Relaxed structures from a DFT study of these cases:
- tricarbonyl(trimethylenemethane)ruthenium adsorbed on a full inhibitor layer of pyridine (bound by pyridine → pyridine*; 1.9 per nm²) on a disordered RuO2 layer on Ru(0001), with 3.8 OH per nm² (a model of ruthenium's native oxide)
- the reaction Ru(tmm)(CO)3 → Ru(tmm)(CO)2* + CO (Ru(tmm)(CO)3 = tricarbonyl(trimethylenemethane)ruthenium) at a full inhibitor layer of pyridine (bound by pyridine → pyridine*; 1.9 per nm²) on a disordered RuO2 layer on Ru(0001), with 3.8 OH per nm² (a model of ruthenium's native oxide)
- the reaction O-H* + Ru(tmm)(CO)3 → O-Ru(CO)3(tmm·H)* (Ru(tmm)(CO)3 = tricarbonyl(trimethylenemethane)ruthenium) at a full inhibitor layer of pyridine (bound by pyridine → pyridine*; 1.9 per nm²) on a disordered RuO2 layer on Ru(0001), with 3.8 OH per nm² (a model of ruthenium's native oxide)
- the reaction [C5H5N]* + Ru(tmm)(CO)3 → [C5H5N]Ru(tmm)(CO)2* + CO (Ru(tmm)(CO)3 = tricarbonyl(trimethylenemethane)ruthenium) at a full inhibitor layer of pyridine (bound by pyridine → pyridine*; 1.9 per nm²) on a disordered RuO2 layer on Ru(0001), with 3.8 OH per nm² (a model of ruthenium's native oxide)
- tricarbonyl(trimethylenemethane)ruthenium adsorbed on a full inhibitor layer of pyridine (bound by pyridine → pyridine*; 1.9 per nm²), less one molecule per cell, on a disordered RuO2 layer on Ru(0001), with 3.8 OH per nm² (a model of ruthenium's native oxide)
- the reaction Ru(tmm)(CO)3 → Ru(tmm)(CO)2* + CO (Ru(tmm)(CO)3 = tricarbonyl(trimethylenemethane)ruthenium) at a full inhibitor layer of pyridine (bound by pyridine → pyridine*; 1.9 per nm²), less one molecule per cell, on a disordered RuO2 layer on Ru(0001), with 3.8 OH per nm² (a model of ruthenium's native oxide)
- the reaction O-H* + Ru(tmm)(CO)3 → O-Ru(CO)3(tmm·H)* (Ru(tmm)(CO)3 = tricarbonyl(trimethylenemethane)ruthenium) at a full inhibitor layer of pyridine (bound by pyridine → pyridine*; 1.9 per nm²), less one molecule per cell, on a disordered RuO2 layer on Ru(0001), with 3.8 OH per nm² (a model of ruthenium's native oxide)
- the reaction [C5H5N]* + Ru(tmm)(CO)3 → [C5H5N]Ru(tmm)(CO)2* + CO (Ru(tmm)(CO)3 = tricarbonyl(trimethylenemethane)ruthenium) at a full inhibitor layer of pyridine (bound by pyridine → pyridine*; 1.9 per nm²), less one molecule per cell, on a disordered RuO2 layer on Ru(0001), with 3.8 OH per nm² (a model of ruthenium's native oxide)

They can include metastable forms and reference structures, such as a clean host or a free molecule. Learned potentials proposed many of the starting structures, and made any amorphous part.

A slab (C17H22N2O38Ru92, net moment 5.5 μB), relaxed in r2SCAN+rVV10 with the first 25 atoms held:
171
Lattice="13.485 0 0 -6.7425 11.6784 0 0 0 27.5" pbc="T T F"
Ru 1.348 0.779 6
Ru 4.045 0.779 6
Ru 6.742 0.779 6
Ru 9.439 0.779 6
Ru 12.136 0.779 6
Ru 0 3.114 6
Ru 2.697 3.114 6
Ru 5.394 3.114 6
Ru 8.091 3.114 6
Ru 10.788 3.114 6
Ru -1.349 5.45 6
Ru 1.348 5.45 6
Ru 4.045 5.45 6
Ru 6.742 5.45 6
Ru 9.439 5.45 6
Ru -2.697 7.786 6
Ru 0 7.786 6
Ru 2.697 7.786 6
Ru 5.394 7.786 6
Ru 8.091 7.786 6
Ru -4.046 10.121 6
Ru -1.349 10.121 6
Ru 1.348 10.121 6
Ru 4.045 10.121 6
Ru 6.742 10.121 6
Ru 5.386 1.561 8.027
Ru 1.343 3.898 8.031
Ru 9.427 3.877 8.018
Ru -2.675 6.224 8.023
Ru -0.023 6.239 8.039
Ru 8.083 6.247 8.034
Ru -4.044 8.548 8.044
Ru -1.352 8.565 8.043
Ru 1.349 8.565 8.036
Ru 6.743 8.56 8.021
Ru -5.373 10.918 8.034
Ru -2.708 10.894 8.036
Ru 0.009 1.537 8.079
Ru 10.784 1.532 8.079
Ru 2.669 1.567 8.075
Ru 8.104 1.551 8.073
Ru -1.358 3.896 8.06
Ru 4.044 3.899 8.053
Ru 6.751 3.872 8.054
Ru 2.723 6.237 8.05
Ru 5.397 6.222 8.055
Ru 4.07 8.595 8.071
Ru -0.002 10.895 8.056
Ru 2.713 10.881 8.094
Ru 5.392 10.916 8.064
Ru 9.437 5.417 10.017
Ru 1.338 5.525 10.032
Ru 6.68 0.745 10.102
Ru 4.041 0.866 10.108
Ru 5.398 3.083 10.111
Ru 10.728 3.084 10.061
Ru -0.029 3.179 10.077
Ru 6.759 5.405 10.079
Ru 4.088 5.467 10.147
Ru -2.701 7.724 10.088
Ru 5.419 7.711 10.148
Ru -0.028 7.798 10.112
Ru 2.768 7.792 10.103
Ru 8.152 7.79 10.13
Ru 1.246 10.024 10.138
Ru -3.973 10.057 10.113
Ru -1.305 10.129 10.125
Ru 6.823 10.252 10.056
Ru 1.316 0.831 10.233
Ru 12.168 0.847 10.212
Ru 9.437 0.853 10.222
Ru 8.106 3.034 10.161
Ru 2.618 3.168 10.153
Ru -1.307 5.447 10.215
Ru 4.24 10.07 10.283
O 2.586 10.737 11.395
O -0.685 4.222 11.786
O 9.054 2.11 11.901
O 9.51 5.024 11.918
O -2.81 9.8 11.858
O 6.531 0.505 12.001
O 4.009 1.305 11.988
O 6.703 5.072 12.047
O 1.146 6.031 11.996
O 2.259 3.443 12.1
O 5.611 7.493 12.079
O 2.959 7.913 12.088
O 11.98 1.218 12.162
O 8.425 7.639 12.153
Ru 6.807 8.98 12.243
O 5.085 10.038 12.231
O 1.337 1.053 12.253
Ru 6.524 11.45 12.347
Ru 4.143 3.262 12.357
O 4.105 5.295 12.362
Ru -3.91 11.506 12.359
Ru 7.055 2.316 12.574
Ru -3.042 7.943 12.643
Ru 1.652 9.31 12.644
Ru -2.187 5.412 12.734
Ru -0.325 7.427 12.676
Ru -0.865 10.342 12.74
O -5.42 10.301 12.912
Ru 0.837 4.467 13.141
Ru 8.157 5.783 13.112
Ru 2.614 6.398 13.254
Ru 5.716 6.056 13.443
O 5.472 2.711 13.488
O -1.479 8.63 13.607
O 8.025 3.849 13.676
O 10.987 3.815 13.848
O -0.549 5.764 13.806
O -3.477 6.427 13.817
O 1.24 7.79 13.82
O 0.718 10.501 13.759
O 0.147 2.922 13.915
O -2.424 11.234 13.853
H 7.877 0.448 14.038
Ru 9.479 2.538 14.018
H 4.614 0.454 14.071
Ru 11.939 2.062 14.086
O 7.781 1.417 14.23
O 7.181 6.907 14.337
O 12.929 0.25 14.388
O 10.414 0.947 14.465
O 4.199 6.954 14.474
O 2.257 4.819 14.588
H 5.463 11.331 14.627
H 6.207 4.106 14.819
O 5.578 4.834 14.929
H 4.149 6.437 15.293
H 1.827 5.143 15.391
H 1.728 2.167 15.509
H 4.058 3.016 15.559
H -0.984 4.532 15.619
H 9.58 5.052 15.56
N 9.212 3.055 15.962
N -1.402 2.556 16.059
C 2.042 1.37 16.174
C 4.318 2.169 16.18
H 1.315 0.584 16.338
C 3.429 1.052 16.271
H 5.38 2.01 16.338
C 9.177 4.359 16.289
C -1.091 3.812 16.421
H 8.79 1.111 16.498
H 11.673 0.625 16.646
C 8.738 2.14 16.826
C 11.927 1.614 17.001
C 3.77 0.088 17.27
H -1.925 11.554 17.447
C 8.641 4.789 17.489
H -3.662 10.953 17.461
O 2.207 4.983 17.716
H 8.609 5.85 17.695
C -0.948 4.164 17.752
C 2.522 3.892 17.894
Ru 3.095 2.082 18.049
C 8.199 2.507 18.044
H -0.705 5.188 17.999
C 12.061 1.901 18.346
C 8.133 3.854 18.38
H 7.815 1.744 18.708
C -1.116 3.198 18.733
H 11.932 1.111 19.073
C 1.843 1.432 19.341
C 4.544 2.367 19.253
H 7.684 4.163 19.315
H -1.001 3.446 19.781
O 5.441 2.524 19.952
O 1.114 1.01 20.12

A slab (C17H22N2O38Ru92, net moment 3.8 μB), relaxed in r2SCAN+rVV10 with the first 25 atoms held:
171
Lattice="13.485 0 0 -6.7425 11.6784 0 0 0 27.5" pbc="T T F"
Ru 1.348 0.779 6
Ru 4.045 0.779 6
Ru 6.742 0.779 6
Ru 9.439 0.779 6
Ru 12.136 0.779 6
Ru 0 3.114 6
Ru 2.697 3.114 6
Ru 5.394 3.114 6
Ru 8.091 3.114 6
Ru 10.788 3.114 6
Ru -1.349 5.45 6
Ru 1.348 5.45 6
Ru 4.045 5.45 6
Ru 6.742 5.45 6
Ru 9.439 5.45 6
Ru -2.697 7.786 6
Ru 0 7.786 6
Ru 2.697 7.786 6
Ru 5.394 7.786 6
Ru 8.091 7.786 6
Ru -4.046 10.121 6
Ru -1.349 10.121 6
Ru 1.348 10.121 6
Ru 4.045 10.121 6
Ru 6.742 10.121 6
Ru 5.392 1.561 8.032
Ru 1.341 3.894 8.027
Ru 9.424 3.873 8.02
Ru -2.678 6.223 8.021
Ru -0.026 6.241 8.031
Ru 2.723 6.24 8.043
Ru 8.081 6.247 8.03
Ru -4.046 8.547 8.04
Ru -1.352 8.565 8.042
Ru 1.35 8.575 8.044
Ru 6.74 8.562 8.023
Ru -5.372 10.917 8.037
Ru -2.704 10.894 8.036
Ru 0.004 1.541 8.072
Ru 10.781 1.529 8.083
Ru 2.673 1.566 8.072
Ru 8.1 1.551 8.084
Ru -1.358 3.896 8.057
Ru 4.047 3.899 8.05
Ru 6.751 3.869 8.055
Ru 5.396 6.224 8.054
Ru 4.071 8.596 8.073
Ru 0.008 10.898 8.069
Ru 2.713 10.882 8.086
Ru 5.394 10.916 8.065
Ru 9.429 5.414 10.013
Ru 1.336 5.522 10.017
Ru 6.679 0.743 10.127
Ru 4.044 0.861 10.103
Ru 5.386 3.084 10.117
Ru 10.735 3.084 10.059
Ru -0.029 3.179 10.076
Ru 2.627 3.169 10.138
Ru 6.758 5.405 10.074
Ru 4.083 5.461 10.14
Ru -2.707 7.724 10.084
Ru -0.026 7.805 10.114
Ru 2.754 7.797 10.101
Ru 8.147 7.787 10.125
Ru -3.979 10.06 10.107
Ru -1.306 10.124 10.118
Ru 6.823 10.258 10.066
Ru 1.317 0.834 10.197
Ru 9.432 0.843 10.239
Ru 12.175 0.848 10.222
Ru 8.116 3.035 10.174
Ru -1.312 5.448 10.196
Ru 5.402 7.705 10.157
Ru 1.247 10.028 10.175
Ru 4.229 10.069 10.286
O 2.594 10.754 11.418
O -0.7 4.214 11.779
O -2.778 9.821 11.847
O 9.01 2.096 11.921
O 9.498 5.021 11.911
O 6.543 0.462 12.037
O 4.01 1.266 11.989
O 6.696 5.067 12.033
O 1.128 6.025 11.967
O 2.269 3.421 12.088
O 5.571 7.467 12.09
O 2.897 7.91 12.082
O 1.298 1.016 12.225
O 11.96 1.213 12.179
O 8.387 7.626 12.153
Ru 6.774 8.959 12.24
O 5.052 10.003 12.207
O 4.098 5.266 12.345
Ru -3.943 11.482 12.335
Ru 4.149 3.222 12.372
Ru 6.467 11.42 12.364
Ru 7.031 2.281 12.594
Ru -0.355 7.418 12.633
Ru -3.088 7.958 12.619
Ru -2.197 5.431 12.708
Ru 1.673 9.304 12.79
Ru -0.903 10.309 12.756
O -5.458 10.287 12.915
Ru 0.832 4.46 13.115
Ru 8.137 5.774 13.11
Ru 2.591 6.356 13.234
Ru 5.699 6.017 13.44
O 5.431 2.621 13.562
O 7.994 3.838 13.642
O -1.513 8.606 13.589
O 10.992 3.851 13.817
O -0.551 5.752 13.786
O -3.495 6.443 13.792
O 1.179 7.739 13.825
O 0.19 2.922 13.928
O -2.474 11.234 13.88
H 4.563 0.473 14.004
Ru 9.47 2.608 14.025
O 0.583 10.44 14
H 7.895 0.474 14.077
Ru 11.957 2.112 14.077
H 3.451 10.73 14.06
H 3.829 8.972 14.154
O 7.79 1.433 14.276
C 3.084 9.745 14.329
O 13.021 0.367 14.408
O 7.154 6.866 14.353
O 10.437 1.042 14.499
O 4.173 6.859 14.495
H 0.429 0.66 14.642
O 2.267 4.769 14.553
H 5.742 3.887 14.685
O 5.563 4.809 14.939
H 4.155 6.232 15.239
H 1.819 5.053 15.36
H 9.973 5.168 15.43
H -0.94 4.59 15.612
C 2.614 9.688 15.723
H 2.108 7.592 15.781
N 9.194 3.318 15.94
H 9.436 0.129 15.963
N -1.386 2.617 16.043
C -0.961 8.57 16.023
Ru 0.382 9.986 16.123
C 9.403 4.626 16.171
C -0.738 11.554 16.228
O -1.64 7.689 16.281
C 2.131 8.512 16.342
C -1.059 3.868 16.412
O 5.376 0.799 16.463
C 2.412 10.891 16.46
H 11.689 0.681 16.599
H 8.28 1.582 16.576
C 8.472 2.612 16.828
C 11.926 1.668 16.976
C 8.897 5.265 17.289
H 9.073 6.326 17.401
H 2.239 8.415 17.418
H 2.547 10.876 17.538
C -0.922 4.211 17.745
C 7.952 3.187 17.972
H -0.681 5.234 18.001
C 0.278 9.823 17.957
C 8.157 4.539 18.209
C 12.048 1.95 18.324
H 7.367 2.574 18.646
C -1.118 3.242 18.721
H 11.896 1.159 19.046
H 7.732 5.019 19.081
O 0.222 9.729 19.1
H -1.022 3.489 19.771

A slab (C17H22N2O38Ru92, net moment 5.9 μB), relaxed in r2SCAN+rVV10 with the first 25 atoms held:
171
Lattice="13.485 0 0 -6.7425 11.6784 0 0 0 27.5" pbc="T T F"
Ru 1.348 0.779 6
Ru 4.045 0.779 6
Ru 6.742 0.779 6
Ru 9.439 0.779 6
Ru 12.136 0.779 6
Ru 0 3.114 6
Ru 2.697 3.114 6
Ru 5.394 3.114 6
Ru 8.091 3.114 6
Ru 10.788 3.114 6
Ru -1.349 5.45 6
Ru 1.348 5.45 6
Ru 4.045 5.45 6
Ru 6.742 5.45 6
Ru 9.439 5.45 6
Ru -2.697 7.786 6
Ru 0 7.786 6
Ru 2.697 7.786 6
Ru 5.394 7.786 6
Ru 8.091 7.786 6
Ru -4.046 10.121 6
Ru -1.349 10.121 6
Ru 1.348 10.121 6
Ru 4.045 10.121 6
Ru 6.742 10.121 6
Ru 5.389 1.562 8.029
Ru 1.34 3.902 8.03
Ru 4.05 3.897 8.049
Ru 9.426 3.875 8.019
Ru -2.677 6.225 8.022
Ru -0.021 6.241 8.04
Ru 8.082 6.246 8.034
Ru -4.044 8.548 8.045
Ru -1.35 8.566 8.045
Ru 1.351 8.565 8.038
Ru 6.744 8.558 8.022
Ru -5.374 10.917 8.034
Ru -2.705 10.892 8.039
Ru 0.008 1.539 8.075
Ru 10.784 1.531 8.076
Ru 2.671 1.561 8.067
Ru 8.101 1.55 8.077
Ru -1.357 3.897 8.055
Ru 6.751 3.87 8.051
Ru 2.723 6.235 8.053
Ru 5.394 6.222 8.06
Ru 4.072 8.592 8.076
Ru -0.003 10.895 8.062
Ru 2.713 10.88 8.094
Ru 5.392 10.917 8.062
Ru 9.437 5.42 10.017
Ru 1.339 5.524 10.04
Ru 6.822 10.253 10.05
Ru 6.678 0.746 10.115
Ru 4.041 0.864 10.111
Ru 5.413 3.077 10.123
Ru 10.734 3.086 10.057
Ru -0.03 3.181 10.074
Ru 2.609 3.158 10.122
Ru 6.762 5.405 10.079
Ru -2.701 7.726 10.088
Ru -0.023 7.795 10.114
Ru 2.769 7.787 10.112
Ru 8.155 7.784 10.135
Ru 1.246 10.022 10.143
Ru -3.983 10.065 10.111
Ru -1.307 10.121 10.141
Ru 1.324 0.826 10.215
Ru 9.434 0.849 10.221
Ru 12.171 0.848 10.21
Ru 8.112 3.031 10.167
Ru -1.306 5.453 10.208
Ru 4.088 5.458 10.157
Ru 5.415 7.707 10.157
Ru 4.241 10.072 10.277
O 2.586 10.736 11.398
O -0.717 4.219 11.77
O -2.782 9.816 11.847
O 8.996 2.103 11.889
O 9.517 5.041 11.914
O 6.516 0.528 12.026
O 4.032 1.312 11.993
O 6.704 5.125 12.043
O 1.185 6.029 12.008
O 2.263 3.43 12.075
O 5.599 7.509 12.103
O 2.964 7.915 12.093
O 1.348 1.044 12.239
O 11.982 1.223 12.163
O 8.418 7.641 12.165
Ru 6.821 8.989 12.232
O 5.092 10.044 12.203
Ru 4.137 3.262 12.314
Ru 6.527 11.458 12.346
O 4.11 5.289 12.364
Ru -3.891 11.513 12.364
Ru 7.059 2.332 12.593
Ru -3.03 7.954 12.64
Ru -2.187 5.421 12.73
Ru -0.293 7.414 12.677
Ru 1.658 9.306 12.654
Ru -0.853 10.368 12.754
O -5.411 10.308 12.903
Ru 0.829 4.428 13.109
Ru 8.154 5.791 13.126
Ru 2.667 6.394 13.294
Ru 5.682 6.103 13.433
O 8.017 3.848 13.636
O -1.458 8.629 13.588
O 5.384 2.629 13.681
O 10.991 3.829 13.847
O -0.534 5.75 13.786
O -3.468 6.442 13.813
O 1.25 7.781 13.835
O 0.725 10.504 13.77
O 0.149 2.908 13.906
O -2.433 11.242 13.864
Ru 9.47 2.572 14.026
H 4.602 0.464 14.089
H 7.889 0.474 14.062
Ru 11.939 2.067 14.087
H 4.293 9.262 14.182
O 7.781 1.438 14.253
H 5.585 3.402 14.35
O 12.981 0.295 14.379
O 7.197 6.849 14.391
O 10.408 0.987 14.484
O 2.288 4.728 14.502
O 4.18 6.828 14.481
H 5.605 11.329 14.723
O 5.679 4.72 14.872
H 2.735 9.188 15.045
C 3.764 9.556 15.086
H 3.697 10.648 15.106
H 1.883 4.938 15.353
H 6.37 8.771 15.424
H 9.635 5.112 15.515
H -0.985 4.524 15.658
N 9.234 3.13 15.962
N -1.375 2.536 16.071
C 5.465 4.985 16.175
C 9.266 4.437 16.276
C 5.803 8.684 16.344
C 4.429 9.069 16.337
C -1.048 3.784 16.447
H 8.77 1.208 16.541
H 11.735 0.587 16.637
Ru 4.508 6.817 16.592
C 8.791 2.239 16.864
C 12.009 1.57 16.995
O 5.716 4.124 16.991
C 3.022 5.83 17.14
H 6.389 8.805 17.248
H 2.553 9.025 17.365
C 8.845 4.891 17.512
C 3.619 8.847 17.451
O 2.092 5.326 17.607
H 8.86 5.955 17.71
C -0.826 4.101 17.775
H -0.566 5.117 18.035
C 8.372 2.633 18.12
C 5.303 6.646 18.247
C 12.227 1.821 18.336
C 8.385 3.98 18.45
H 4.022 8.831 18.455
C -0.928 3.107 18.737
H 8.005 1.885 18.81
H 12.136 1.009 19.046
O 5.855 6.505 19.246
H 8.015 4.318 19.409
H -0.749 3.332 19.781

A slab (C16H22N2O37Ru92, net moment 0.9 μB), relaxed in r2SCAN+rVV10 with the first 25 atoms held:
169
Lattice="13.485 0 0 -6.7425 11.6784 0 0 0 27.5" pbc="T T F"
Ru 1.348 0.779 6
Ru 4.045 0.779 6
Ru 6.742 0.779 6
Ru 9.439 0.779 6
Ru 12.136 0.779 6
Ru 0 3.114 6
Ru 2.697 3.114 6
Ru 5.394 3.114 6
Ru 8.091 3.114 6
Ru 10.788 3.114 6
Ru -1.349 5.45 6
Ru 1.348 5.45 6
Ru 4.045 5.45 6
Ru 6.742 5.45 6
Ru 9.439 5.45 6
Ru -2.697 7.786 6
Ru 0 7.786 6
Ru 2.697 7.786 6
Ru 5.394 7.786 6
Ru 8.091 7.786 6
Ru -4.046 10.121 6
Ru -1.349 10.121 6
Ru 1.348 10.121 6
Ru 4.045 10.121 6
Ru 6.742 10.121 6
Ru 5.389 1.563 8.029
Ru 1.338 3.895 8.028
Ru 9.424 3.873 8.021
Ru -2.676 6.223 8.024
Ru -0.025 6.243 8.036
Ru 2.721 6.241 8.045
Ru 8.083 6.248 8.032
Ru -4.043 8.546 8.046
Ru -1.353 8.561 8.043
Ru 1.35 8.574 8.044
Ru 6.742 8.561 8.025
Ru -5.37 10.915 8.037
Ru -2.706 10.896 8.033
Ru 0.003 1.54 8.073
Ru 10.783 1.529 8.083
Ru 2.672 1.567 8.07
Ru 8.104 1.551 8.081
Ru -1.357 3.897 8.058
Ru 4.045 3.899 8.05
Ru 6.751 3.868 8.054
Ru 5.396 6.224 8.053
Ru 4.07 8.593 8.074
Ru 0.007 10.9 8.057
Ru 2.718 10.884 8.082
Ru 5.396 10.915 8.068
Ru 9.431 5.413 10.015
Ru 1.334 5.52 10.023
Ru 6.676 0.744 10.111
Ru 4.04 0.859 10.099
Ru 5.384 3.083 10.116
Ru 10.735 3.084 10.06
Ru -0.031 3.177 10.077
Ru 2.623 3.169 10.138
Ru 6.759 5.401 10.071
Ru 4.08 5.46 10.138
Ru -2.704 7.719 10.095
Ru -0.025 7.813 10.119
Ru 2.759 7.793 10.11
Ru 8.153 7.786 10.134
Ru -3.96 10.054 10.115
Ru -1.301 10.131 10.101
Ru 6.829 10.253 10.069
Ru 1.317 0.832 10.193
Ru 9.434 0.842 10.239
Ru 12.173 0.844 10.226
Ru 8.115 3.031 10.174
Ru -1.312 5.453 10.206
Ru 5.405 7.7 10.157
Ru 1.254 10.043 10.153
Ru 4.236 10.061 10.284
O 2.608 10.748 11.402
O -0.714 4.204 11.783
O 9.001 2.081 11.924
O 9.497 5.014 11.912
O -2.828 9.782 11.875
O 6.519 0.462 12.01
O 3.994 1.269 11.983
O 6.699 5.052 12.027
O 1.111 6.013 11.979
O 2.257 3.415 12.089
O 5.585 7.452 12.087
O 2.921 7.869 12.089
O 1.294 1.007 12.221
O 11.946 1.193 12.189
O 8.411 7.612 12.163
Ru 6.784 8.947 12.241
O 5.055 9.983 12.211
O 4.086 5.26 12.346
Ru -3.948 11.478 12.344
Ru 4.141 3.22 12.373
Ru 6.462 11.408 12.368
Ru 7.02 2.278 12.59
Ru -0.371 7.4 12.642
Ru -2.203 5.411 12.728
Ru -3.076 7.935 12.666
Ru 1.665 9.272 12.709
Ru -0.916 10.294 12.714
O -5.462 10.282 12.926
Ru 0.815 4.44 13.124
Ru 8.137 5.756 13.115
Ru 2.578 6.335 13.243
Ru 5.7 5.999 13.435
O 5.42 2.609 13.558
O 7.984 3.821 13.64
O -1.477 8.605 13.653
O 10.97 3.813 13.817
O -0.562 5.737 13.805
O -3.501 6.412 13.825
O 1.145 7.752 13.832
O -2.482 11.236 13.847
O 0.16 2.906 13.931
O 0.617 10.512 13.876
H 4.566 0.468 13.998
H 7.84 0.452 14.046
Ru 9.448 2.573 14.037
Ru 11.93 2.074 14.092
H 3.826 8.965 14.123
H 3.35 10.701 14.125
O 7.762 1.417 14.265
C 3.036 9.679 14.323
O 13 0.337 14.414
O 7.152 6.846 14.353
O 10.411 1.014 14.549
O 4.177 6.819 14.495
O 2.252 4.742 14.562
H 0.404 0.624 14.67
H 5.752 3.869 14.688
O 5.566 4.791 14.936
H 4.177 6.173 15.224
H 1.803 5.022 15.371
H 9.975 5.118 15.451
H -0.903 4.535 15.628
C 2.473 9.515 15.68
H 2.426 7.371 15.771
Ru 0.175 9.706 15.75
H 2.093 11.616 15.933
N 9.162 3.282 15.95
N -1.414 2.579 16.061
C 9.392 4.586 16.189
C -0.991 11.084 16.159
C 2.237 8.297 16.285
C -1.05 3.819 16.429
C 1.926 10.656 16.405
O 5.169 0.295 16.6
H 11.571 0.665 16.619
H 8.204 1.564 16.572
C 8.418 2.588 16.829
C 11.852 1.64 16.995
C 8.892 5.228 17.307
H 9.086 6.285 17.428
H 2.065 8.253 17.353
C -0.28 8.939 17.368
H 2.021 10.664 17.487
C -0.908 4.161 17.762
C 7.902 3.166 17.973
H -0.633 5.176 18.02
C 8.132 4.512 18.219
C 11.977 1.922 18.343
O -0.58 8.455 18.371
H 7.298 2.561 18.636
C -1.144 3.203 18.738
H 11.789 1.14 19.066
H 7.712 4.996 19.092
H -1.044 3.449 19.788

A slab (C17H22N2O38Ru92, net moment 5.1 μB), relaxed in r2SCAN+rVV10 with the first 25 atoms held:
171
Lattice="13.485 0 0 -6.7425 11.6784 0 0 0 27.5" pbc="T T F"
Ru 1.348 0.779 6
Ru 4.045 0.779 6
Ru 6.742 0.779 6
Ru 9.439 0.779 6
Ru 12.136 0.779 6
Ru 0 3.114 6
Ru 2.697 3.114 6
Ru 5.394 3.114 6
Ru 8.091 3.114 6
Ru 10.788 3.114 6
Ru -1.349 5.45 6
Ru 1.348 5.45 6
Ru 4.045 5.45 6
Ru 6.742 5.45 6
Ru 9.439 5.45 6
Ru -2.697 7.786 6
Ru 0 7.786 6
Ru 2.697 7.786 6
Ru 5.394 7.786 6
Ru 8.091 7.786 6
Ru -4.046 10.121 6
Ru -1.349 10.121 6
Ru 1.348 10.121 6
Ru 4.045 10.121 6
Ru 6.742 10.121 6
Ru 5.385 1.562 8.029
Ru 1.34 3.897 8.033
Ru 9.423 3.874 8.023
Ru -2.677 6.221 8.02
Ru -0.024 6.238 8.033
Ru 2.723 6.235 8.047
Ru 8.083 6.243 8.036
Ru -4.046 8.548 8.044
Ru -1.355 8.563 8.036
Ru 6.744 8.558 8.015
Ru -5.374 10.917 8.03
Ru -2.709 10.897 8.029
Ru 0.008 1.545 8.069
Ru 10.782 1.535 8.076
Ru 2.673 1.57 8.073
Ru 8.101 1.552 8.075
Ru -1.358 3.897 8.06
Ru 4.042 3.898 8.054
Ru 6.749 3.869 8.053
Ru 5.399 6.219 8.056
Ru 1.351 8.573 8.051
Ru 4.073 8.593 8.069
Ru 0.008 10.888 8.073
Ru 2.709 10.878 8.091
Ru 5.393 10.916 8.071
Ru 9.44 5.413 10.021
Ru 1.335 5.524 10.028
Ru 6.677 0.751 10.098
Ru 4.041 0.863 10.107
Ru 5.387 3.088 10.113
Ru 10.737 3.083 10.06
Ru -0.032 3.181 10.08
Ru 6.763 5.395 10.083
Ru 4.091 5.46 10.145
Ru -2.703 7.724 10.081
Ru 5.42 7.706 10.146
Ru -0.03 7.8 10.112
Ru 2.767 7.785 10.099
Ru 8.151 7.783 10.129
Ru -3.972 10.056 10.109
Ru -1.32 10.138 10.111
Ru 6.83 10.237 10.055
Ru 1.319 0.83 10.203
Ru 12.18 0.82 10.178
Ru 9.434 0.852 10.221
Ru 8.106 3.027 10.175
Ru 2.615 3.169 10.156
Ru -1.311 5.449 10.206
Ru 1.225 10.018 10.196
Ru 4.248 10.062 10.275
O 2.626 10.772 11.373
O -0.682 4.227 11.798
O -2.848 9.812 11.849
O 9.009 2.117 11.918
O 9.528 5.024 11.92
O 6.535 0.543 12
O 4.005 1.305 11.989
O 1.144 6.038 11.988
O 2.953 7.875 12.044
O 2.251 3.447 12.111
O 6.721 5.057 12.057
O 5.622 7.465 12.08
O 1.324 1.021 12.232
O 11.962 1.169 12.161
O 8.413 7.629 12.153
Ru 6.808 8.964 12.245
O 5.082 10.005 12.208
Ru 4.134 3.249 12.371
O 4.102 5.28 12.357
Ru 6.523 11.413 12.363
Ru -3.902 11.508 12.384
Ru 7.04 2.33 12.635
Ru -3.053 7.956 12.625
Ru -2.161 5.456 12.729
Ru -0.312 7.475 12.652
Ru -0.85 10.331 12.673
Ru 1.891 9.419 12.906
O -5.416 10.282 12.916
Ru 8.169 5.784 13.121
Ru 0.827 4.501 13.168
Ru 2.607 6.39 13.24
Ru 5.722 6.038 13.446
O 5.427 2.683 13.57
O -1.477 8.659 13.565
O 8.041 3.865 13.701
O 11.014 3.833 13.799
O -0.542 5.817 13.799
O -3.473 6.448 13.807
O 1.24 7.804 13.841
O 0.651 10.554 13.784
O -2.395 11.237 13.845
Ru 11.943 2.109 13.911
Ru 9.481 2.565 14.005
O 0.108 2.987 14.038
H 4.656 0.455 14.058
H 7.84 0.485 14.141
C 3.299 9.727 14.119
O 7.785 1.464 14.288
O 13.006 0.355 14.362
O 10.468 1.001 14.413
O 7.194 6.867 14.362
O 4.2 7.021 14.366
O 2.236 4.867 14.611
H 5.562 3.924 14.66
H 5.626 11.438 14.782
O 5.602 4.857 14.95
O 4.086 9.908 14.929
H 4.153 6.806 15.31
H 1.786 5.219 15.393
H 7.694 4.089 15.804
H -2.83 8.001 15.925
N 9.477 3.047 16.011
H -2.528 5.531 16.08
H 0.538 11.049 16.294
H 2.362 11.245 16.255
H 11.223 2.008 16.418
C -1.949 7.576 16.385
C 8.461 3.78 16.504
C -1.78 6.205 16.479
C 10.448 2.635 16.844
H -1.048 9.49 16.771
C 1.475 11.036 16.84
C -0.953 8.416 16.859
H -0.421 4.663 17.147
C -0.612 5.727 17.06
O 3.976 7.696 17.147
N 0.168 7.963 17.438
C 0.326 6.628 17.527
C 3.086 8.326 17.541
C 8.406 4.133 17.841
H 1.239 6.293 18.004
C 10.449 2.955 18.188
H 7.57 4.728 18.181
C 1.48 11.367 18.226
Ru 1.67 9.3 18.28
H 3.65 11.288 18.338
H -0.641 10.997 18.487
C 9.412 3.722 18.701
H 11.251 2.591 18.815
C 2.732 11.116 18.89
C 0.329 10.97 18.972
H 9.388 3.986 19.751
C 1.74 8.418 19.938
H 0.324 11.119 20.045
H 2.794 11.265 19.962
O 1.816 7.946 20.987
